Calculated properties

formula  symmetry  functional  remark  theoretical electronic band gap [eV]  expt.
KLaBiScO<sub>6</sub>  Pc  HSE06 hybrid DFT  -  3.5  -
AcCuAs<sub>2</sub>  I4/mmm  r2SCAN+rVV10  -  0.0  -
LiBiMg<sub>7</sub>Sn<sub>3</sub>O<sub>16</sub>  P2  HSE06 hybrid DFT  -  3.4  -
Cs<sub>4</sub>Na<sub>3</sub>CaSbTe<sub>3</sub>  C2/m  HSE06+D3  -  2.3  -
Pb<sub>8</sub>Zr<sub>7</sub>TcO<sub>23</sub>F  P1  HSE06 hybrid DFT  -  1.5  -
BaSr<sub>2</sub>Al<sub>2</sub>N<sub>4</sub>  Pnna  HSE06 hybrid DFT  -  2.6  -
Co<sub>2</sub>Si<sub>3</sub>Te<sub>3</sub>  R-3  HSE06 hybrid DFT  -  1.2  -
OsC<sub>2</sub>O<sub>2</sub>I<sub>2</sub>  P-1  HSE06 hybrid DFT  -  3.3  -
CuBe2AlTe4  Pmn21  HSE06 with spin-orbit coupling  -  2.0  -
HgMo2Te4  P-3m1  HSEsol  -  1.2  -
ZnSb2O4  P42/mbc  HSE06 hybrid DFT  -  3.6  -
Nb<sub>11</sub>Mo<sub>6</sub>ReO<sub>48</sub>  P1  HSE06 hybrid DFT  -  1.2  -
TlScHf2S6  P-31m  HSE06 hybrid DFT  -  2.1  -
Ag<sub>2</sub>ZnBr<sub>4</sub>  Fd-3m  HSE06 hybrid DFT  -  2.7  -
Au<sub>3</sub>Ti<sub>8</sub>N<sub>6</sub>  P6<sub>3</sub>/mmc  r2SCAN meta-GGA  -  0.0  -
PbTe<sub>23</sub>S<sub>12</sub>O<sub>84</sub>  P1  r2SCAN+rVV10  -  3.5  -
Y3O3(OH)Se  C2  G0W0 with spin-orbit coupling  -  3.8  -
Ta<sub>2</sub>O<sub>5</sub>  I4<sub>1</sub>/amd  HSE06 hybrid DFT  -  3.8  Ta2O5 (phase not stated): band gap = 3.9 eV
Tb<sub>2</sub>Tc<sub>3</sub>Ga  R-3m  r2SCAN meta-GGA  4f levels left out  0.0  -
Os<sub>3</sub>As<sub>2</sub>S<sub>4</sub>  P2<sub>1</sub>/c  r2SCANh  -  0.8  -
CuPSe2  Pbcn  HSE06 hybrid DFT  -  1.2  -
CaZnGa<sub>4</sub>O<sub>8</sub>  F-43m  HSE06 hybrid DFT  -  4.3  -
norbergite-type Al<sub>3</sub>BO<sub>6</sub>  -  HSE06 hybrid DFT  -  7.6  -
Rh<sub>5</sub>InAs<sub>2</sub>  Pbam  HSE06 hybrid DFT  -  0.0  -
KZr<sub>8</sub>N<sub>4</sub>Te<sub>8</sub>  R-3m  r2SCAN meta-GGA  -  0.0  -
YAlN<sub>2</sub>  Pnma  r2SCAN meta-GGA  -  1.3  -
MgBe<sub>2</sub>N<sub>2</sub>  P-3m1  r2SCAN+rVV10  -  4.8  -
Rb<sub>3</sub>NaRuBr<sub>6</sub>  R-3c  HSE06 hybrid DFT  -  3.2  -
CuZn<sub>6</sub>Be<sub>6</sub>GeS<sub>14</sub>  R3  r2SCANh  -  1.6  -
WSbAsSe<sub>2</sub>  Pca2<sub>1</sub>  HSE06+D3  -  1.0  -
SrPb<sub>6</sub>Cu<sub>2</sub>Se<sub>2</sub>S<sub>6</sub>  P1  HSE06 hybrid DFT  -  1.4  -
Rb3As2Br9  P-3m1  HSE06 hybrid DFT  -  2.4  -